Computed values

- Ti₂BiAs (titanium bismuth arsenide) [R3̄m, No. 166]: DFT-PBEsol minimum optical phonon frequency ω_min at the Γ point (imaginary modes negative) 113.0 cm⁻¹
- FeCo₃B₄ (iron cobalt boride) [Pm, No. 6], -1.5% [010] uniaxial strain: OFR2 net magnetic moment μ 0.12 μB per atom
- KrF3 [P21/c]: HSE06+D3(BJ) calculated band gap E_g 4.47 eV
- MnPtCoGe [F-43m]: DFT (r2SCAN) DOS within ~0.2 eV of E_F 0.203 states/eV per atom, average Fermi velocity 7.731 10⁵ m/s, spin polarization P close to the Fermi level 96.65 %, maximum local spin moment 3.929 μB
- intermetallic BaAu [Pnma, No. 62]: DFT (r2SCAN) DOS within ~0.2 eV of E_F 0.628 states/eV per atom
- CoCuSn6 [R-3]: DFT (r2SCAN) ΔE_f 0.19 eV per atom
- In2NAs [R3m]: DFT-PBEsol volume 21.3 Å^3/atom
- intermetallic La₂Zn₅Sn₃ [P4̄m2, No. 115]: DFT (LDA) volume 21.4 Å^3/atom
- Mn₃FeB₃C [Pm, No. 6], (001) biaxial strain, ε = +2.4%: hybrid DFT (HSE06) (remark: doubtful: it relaxed to a cell whose proportions differ from the given one's by over 8%) net magnetic moment μ 1.54 μB per atom
- ordered Sr₀.₅Ca₀.₅CrO₄ [I4̄m2, No. 119]: DFT-PBEsol compression modulus 70 GPa
- CoNi3Ge2 [P4mm], on the lattice of PtNi3Ge2: PBEsol+DMFT highest long-lived on-site d-electron moment in the paramagnetic (PM) phase 0.504 μB, maximum equal-time d-shell moment 1.489 μB, mass enhancement m*/m 1.692
- Rb2Sc2P2S [I4/mmm]: PET-MAD-S 1.6 (machine-learned potential) second-order elastic constant C44 9.23 GPa, ν_VRH 0.229, polycrystalline P-wave velocity 4.530 km/s, transverse sound velocity v_t of the polycrystalline aggregate 2.687 km/s, Debye temperature derived from elastic moduli 290.7 K
- Sr₂NiO₄ (strontium nickel oxide) [I4/mmm, No. 139], spin-polarized, FM: sX-LDA calculated band gap E_g 0.00 eV
- C₆H₅BrN₂ [P1̄, No. 2]: HSE06+D3 volume 12.5 Å^3/atom
- Fe2Ni [Immm], -1% biaxial strain in the (010) plane: DFT-PBEsol maximum first-shell bond length around nickel 2.587 Å, lattice strain perpendicular to the (010) planes 1.517 %
- NiAg7 [Fm-3m]: HISS calculated band gap E_g 0.00 eV
- ordered LiBa₀.₅Sr₀.₂₅Ca₀.₂₅P [C2/m, No. 12]: DFT-PBEsol (remark: doubtful) electron band mass 0.44 m0
- CuSi (copper silicide) [Immm, No. 71]: DFT (LDA) ΔE_f 0.05 eV per atom
- Sn₂HgS₃ (tin mercury sulfide) [I4/mmm, No. 139]: HSEsol+SOC calculated band gap E_g 0.00 eV
- NbV₂Si (niobium vanadium silicide) [Ama2, No. 40], (100) biaxial strain, ε_∥ = +1%, ε_⊥ = 0: PET-MAD-S 1.6 (machine-learned potential) E_strain 3.287 meV per atom, ⟨σ_∥⟩ (tension positive) 3.685 GPa
- Li₉BiSb₂ (lithium bismuth antimonide) [Immm, No. 71], (001) biaxial strain, ε = +0.75%: SevenNet-l3i5 (machine-learned potential) E_strain 0.467 meV per atom, ⟨σ_∥⟩ (tension positive) 0.544 GPa
- P [R3̄m, No. 166], -1.2% [0001] uniaxial strain: HSE06+D3 calculated minimum direct energy gap 4.040 eV, E_strain 0.169 meV per atom, uniaxial tensile stress (negative in compression) -0.141 GPa [expt.: unstrained P (black phosphorus, Cmce): band gap 0.31 eV (single crystal, direct, bulk)]
- BaSrMg4O6 [C2/m]: DFT-PBEsol m_h* (harmonic average over directions) 0.864 m0
- Mn₂CuGaN (manganese copper gallium nitride) [P4/mmm, No. 123]: DFT-PBEsol (remark: not the ground state) calculated band gap E_g 0.00 eV